At the r²SCAN+rVV10 level, the monoclinic Ba2SiP2 (011) surface [P21/c, #14] (outermost layer Ba, subsurface BaP) shows a half the trace of the surface stress tensor (tensile positive) of 0.4 N/m. At the r2SCAN meta-GGA level, the cubic ScFe2 (100) surface [Fd-3m, #227] (outermost layer a half-occupied layer of Fe, subsurface Sc) shows a half the trace of the surface stress tensor (tensile positive) of 1.1 N/m. At the r2SCAN meta-GGA level, the full-Heusler Co2TiGa (100) surface (outermost layer a half-occupied layer of Co, subsurface TiGa) shows a half the trace of the surface stress tensor (tensile positive) of 3.2 N/m. According to r2SCAN meta-GGA, the triclinic AgV2(P2O7)2 (001) surface [P-1, #2] (outermost layer a half-occupied layer of AgV, subsurface O) has a half the trace of the surface stress tensor (tensile positive) of -0.1 N/m. At the r2SCAN meta-GGA level, the monoclinic ordered TiGe0.75Si0.25 (100) surface [P21/m, #11] (outermost layer 2 Ti, subsurface 2 Ge) shows a half the trace of the surface stress tensor (tensile positive) of 1.6 N/m. At the r²SCAN+rVV10 level, the cubic Ag3TiSe4 (100) surface [P-43m, #215] (outermost layer a half-occupied layer of Ag, subsurface 2 Se) shows a half the trace of the surface stress tensor (tensile positive) of 0.4 N/m. At the r²SCAN+rVV10 level, the (001) surface of Cu2HgSiTe2Se2 [C2] (ending in half a plane of Hg over Te) shows a half the trace of the surface stress tensor (tensile positive) of 0.3 N/m. According to r2SCAN meta-GGA, the tetragonal Pt3Ga (110) surface [I4/mcm, #140] (outermost layer a half-occupied layer of Pt, subsurface Pt) has a half the trace of the surface stress tensor (tensile positive) of 1.2 N/m. According to r2SCAN meta-GGA, the orthorhombic SmCrS3 (101) surface [Pnma, #62] (outermost layer S, subsurface Sm) (remark: 4f levels left out) has a half the trace of the surface stress tensor (tensile positive) of 1.1 N/m. At the r²SCAN+rVV10 level, the monoclinic BaTe2F10 (40-1) surface [C2/c, #15] (outermost layer F (out of 3 F), subsurface TeF (out of TeF2), F (out of TeF2), 2 F (out of 3 F) and Ba) shows a half the trace of the surface stress tensor (tensile positive) of 0.0 N/m. At the r²SCAN+rVV10 level, the (11-2) surface of AsTeSe [C2/m] (ending in AsTeSe over AsTeSe) shows a half the trace of the surface stress tensor (tensile positive) of -0.2 N/m. At the r²SCAN+rVV10 level, the orthorhombic ZrSnS3 (001) surface [Pnma, #62] (outermost layer S, subsurface Sn) shows a half the trace of the surface stress tensor (tensile positive) of 0.1 N/m. At the r2SCAN meta-GGA level, the hexagonal EuZnGe (10-10) surface [P63/mmc, #194] (outermost layer a half-occupied layer of Eu, subsurface ZnGe) shows a half the trace of the surface stress tensor (tensile positive) of -0.1 N/m. At the r2SCAN meta-GGA level, the tetragonal Pd5HgSe (100) surface [P4/mmm, #123] (outermost layer a half-occupied layer of Pd2Hg, subsurface Pd3Se) shows a half the trace of the surface stress tensor (tensile positive) of 1.1 N/m. At the r2SCAN meta-GGA level, the tetragonal BaMg12 (110) surface [I4/mmm, #139] (outermost layer a half-occupied layer of BaMg2, subsurface 2 Mg) shows a half the trace of the surface stress tensor (tensile positive) of 0.5 N/m. At the r²SCAN+rVV10 level, the rhombohedral As2Te2S (10-17) surface [R-3m, #166] (outermost layer Te, subsurface As) shows a half the trace of the surface stress tensor (tensile positive) of 0.0 N/m. According to r2SCAN meta-GGA, the monoclinic BaIr2Si2 (110) surface [P21/c, #14] (outermost layer Ba, subsurface BaSi) has a half the trace of the surface stress tensor (tensile positive) of 0.2 N/m. According to r2SCAN meta-GGA, the (20-1) surface of Mn3As2 [C2/m] (ending in half a plane of Mn over MnAs) has a half the trace of the surface stress tensor (tensile positive) of -0.2 N/m. According to r2SCAN meta-GGA, the rhombohedral AgCoS2 (01-12) surface [R-3m, #166] (outermost layer S, subsurface AgCo) has a half the trace of the surface stress tensor (tensile positive) of 0.1 N/m. At the r²SCAN+rVV10 level, the (100) surface of Cd3BeSe4 [P-43m] (ending in half a plane of Cd over 2 Se) shows a half the trace of the surface stress tensor (tensile positive) of 0.0 N/m. According to r2SCAN meta-GGA, the (010) surface of LiYW2O8 [P2/c] (ending in 4 O over Y) has a half the trace of the surface stress tensor (tensile positive) of 0.4 N/m. At the r2SCAN meta-GGA level, the (110) surface of Sc4As3Se [Cmmm] (ending in half a plane of AsSe over 2 Sc) shows a half the trace of the surface stress tensor (tensile positive) of -0.4 N/m. According to r²SCAN+rVV10, the tetragonal LaSbTe (100) surface [P4/nmm, #129] (outermost layer a half-occupied layer of LaSbTe, subsurface LaSbTe) has a half the trace of the surface stress tensor (tensile positive) of 0.6 N/m. At the r2SCAN meta-GGA level, the (100) surface of Co2TaAl [Fm-3m] (ending in half a plane of Co over TaAl) shows a half the trace of the surface stress tensor (tensile positive) of 3.0 N/m.